Computed values

compound; symmetry; method; result
Ba8PdZn2; C2/m; r2SCAN; "Ba 5p orbital occupancy per atom 6.0; occupied Ba 5p band centre relative to EF -14.46 eV; Pd 4d orbital occupancy per atom 9.7; occupied Pd 4d band centre relative to EF -2.54 eV; Zn 3d orbital occupancy per atom 10; occupied Zn 3d band centre relative to EF -7.07 eV"
CePu2O4; Fd-3m; r2SCAN+U; "O-site Vzz -0.44 ×10²¹ V/m²; O quadrupolar asymmetry parameter ηQ 0.31; O NQCC (absolute value) 0.271 MHz; highest NQR transition frequency for O 0.080 MHz"
Li4Ni3Fe(PO4)4; Pm; HSE06; computed energy band gap 3.25 eV
CrSnTe3; P2_1/m; r2SCAN+rVV10; "plasma frequency ωp 2.18 eV; √⟨v_F²⟩ 3.86 ×10⁵ m/s; bulk resistivity × electron mean free path 43.5 ×10⁻¹⁶ Ω m²; plasma frequency along the direction where it is lowest 1.67 eV; plasma frequency along the direction where it is highest 2.46 eV; figure of merit ρλ along the optimal transport axis 33.5 ×10⁻¹⁶ Ω m²"
LaNi2Zn3; P6/mmm; r2SCAN; "elastic shear modulus 40.6 GPa; elastic modulus 108 GPa; ν 0.33; calculated density 7.76 g/cc; incompressibility K 105 GPa; universal anisotropy index A^U 0.24"
SnN2Te2; C2/m; HSE06; "computed minimum direct band gap 0.68 eV; computed band gap with SOC 0.00 eV"
Pd2CuGa6; P-3m1; r2SCAN; "wavelength of the reflectance dip 530 nm; dip reflectance 58 %"
CsSi3O6(OH); P2_12_12_1; r2SCAN; "electron effective mass along c 0.48 m₀; effective electron mass in the b direction 0.50 m₀; electron m* (∥ a) 0.50 m₀"
Sr3Rh2Ga9; Immm; r2SCAN; "average Bader charge of Sr 1.34 e; average Bader charge of Rh -0.95 e; average Bader charge of Ga -0.24 e"
Ba2Cu7Al12; P-6; r2SCAN; maximum ρλ over the transport axes 30.6 ×10⁻¹⁶ Ω m²
KAmO3; Pm-3m; r2SCAN; "K-site Vzz 0.00 ×10²¹ V/m²; Am-site Vzz 0.00 ×10²¹ V/m²; O-site Vzz 7.54 ×10²¹ V/m²; O quadrupolar asymmetry parameter ηQ 0.00; O NQCC (absolute value) 4.67 MHz; highest NQR transition frequency for O 1.40 MHz"
In3PS3; Pmn2_1; r2SCAN+rVV10; electron effective mass m* 0.19 m₀
Ti3AlB4; Pmmm; r2SCAN; "C44 204 GPa; C55 206 GPa; C66 227 GPa"
Rb2Pd3S4; Fmmm; r2SCAN; "slope of Eg versus pressure -47.7 meV/GPa; computed volumetric deformation potential of the energy gap 1.09 eV; computed logarithmic volume derivative of the minimum direct bandgap 0.89 eV; incompressibility K 22.8 GPa"
CsAlSnF6; Cm; r2SCAN; energy separation ΔE to the next valence band 1.85 eV
Rh2PdSn; P4/mmm; r2SCAN; "shortest Rh–Pd distance 2.76 Å; shortest Rh–Sn distance 2.76 Å"
NiAuF6; R-3; r2SCAN+U; "Ni-projected spin moment magnitude from a calculation with spin-orbit coupling 1.66 Bohr magnetons; Au-projected spin moment magnitude from a calculation with spin-orbit coupling 0.37 Bohr magnetons; total spin mag. moment incl. SO coupling 1.02 μB per formula unit"
SrMgCu10; Pmmm; r2SCAN; formation energy from the elements -0.03 eV per atom
YAgAu2Zn2; P-3m1; r2SCAN; "ε2 at 3 eV excluding the intraband (Drude) term 5.7; ε2 at 5 eV excluding the intraband (Drude) term 6.3"
MgRhPtSn; I-4m2; r2SCAN; "unscreened Drude plasma frequency ħω_p 6.18 eV; minimum unscreened plasma energy over polarizations 4.66 eV; lowest volume plasmon energy Ep 16.79 eV; Q_LSP (−ε′/ε″) at 633 nm 0.04; solar absorptance of an opaque sample 42 %; visible transmittance T_vis at a film thickness of 10 nm 35 %"
Nb4BBi2; I4/m; r2SCAN; "ε2 at 0.5 eV excluding the intraband (Drude) term 57; ε2 at 0.75 eV excluding the intraband (Drude) term 44; ε2 at 1 eV excluding the intraband (Drude) term 30; ε2 at 1.25 eV excluding the intraband (Drude) term 26; ε2 at 1.5 eV excluding the intraband (Drude) term 24; ε2 at 2 eV excluding the intraband (Drude) term 28"
La6FeSn2S14; P3; r2SCAN; atomic volume 24.4 Å³ per atom
Ba3Te2O9; R-3c; r2SCAN; "convex hull distance ΔE_hull 7 meV per atom; energy of cohesion 4.74 eV per atom; calculated density 6.30 g/cc; formation energy with SOC -2.140 eV per atom"
ScMg4; I4/m; r2SCAN; "Sc 3d orbital occupancy per atom 2.2; occupied Sc 3d band centre relative to EF -1.05 eV"